Calculated properties

Al$_5$N$_2$P$_3$ in R3m by PET-MAD-S 1.6 (machine-learned potential) (remark: without LO-TO splitting) -> highest zone-center phonon 726 cm-1
PbHfO$_3$ in P2$_1$/m by r²SCAN (remark: without LO-TO splitting) -> highest zone-center phonon 674 cm-1
PbGe$_8$Si$_3$ in P3m1, +0.75% shear strain between [1-100] and [11-20] by GFN1-xTB (tight binding) (remark: without LO-TO splitting) -> highest zone-center phonon 372 cm-1
InAl$_2$N$_3$ in P3m1, -2% uniaxial strain along [0001] by r²SCAN (remark: without LO-TO splitting) -> highest zone-center phonon 825 cm-1